Simulation summary

Calculations on the band of the scissor of NH2 bonded to two Si (one mode per cell) at the reacting site before the step N-MoCl4* + NH3 → N-MoCl3(NH2)* + HCl (earlier: MoCl5 binds at N-H and loses Cl as HCl; one surface proton had also moved) on β-Si3N4(0001) with 6.0 NH2 and 6.0 NH per nm² (1.5 nm² cell) with rev-vdW-DF2 (remark: such values missed their lab check in r2SCAN+rVV10) yield a harmonic vibrational wavenumber ν̃ of 1546 1/cm.
Calculations on a B–C defect pair (B(Si)–C(O)) in alpha-quartz SiO2 [P3221] (charge +1, C1 symmetry, local vibrational mode: the 3rd highest of 4) with DFT (r2SCAN) (remark: its lab check passed, but had no case like this) yield an ω_harm of 1308 1/cm, a harmonic LVM frequency for ¹⁰B instead of ¹¹B at the defect B site of 1333 1/cm and a vibrational frequency in the harmonic approximation with the defect's C labelled as ¹³C rather than ¹²C of 1305 1/cm.
Calculations on interstitial C in monoclinic HfO2 [P21/c] (charge +2, C1 symmetry, local vibrational mode: the 3rd highest of 3, mostly of atoms other than the defect's C) with HSE06 at r2SCAN's lattice (remark: its lab check passed, but had no case like this; may lie within the host's longitudinal optical band) yield an ω_harm of 856 1/cm.
With r2SCAN+rVV10, we obtain for a gain peak (mostly the Ge-H stretch of GeH bonded to Ge and two Si) in the infrared difference spectrum (after less before, reacting groups only, field normal to the surface, 20 cm-1 line width) of the step H2O(g) → OH* + H* (at the two atoms of one dimer (bare Ge and bare Ge)) on otherwise hydrogen-saturated 2×1 silicon (001) surface (2.4 nm² cell) (remark: the product may have lower forms) a harmonic vibrational wavenumber ν̃ of 2074 1/cm.